Computed values

When SnC2N4 (space group Pn-3m, No. 224) is calculated with HSE06, the calculated direct gap Eg,dir is 5.177 eV. When Sc2Si4O11 (space group P-1) (at 6 GPa) is calculated with GW (G0W0 from HSE06), the calculated energy gap is 7.4 eV.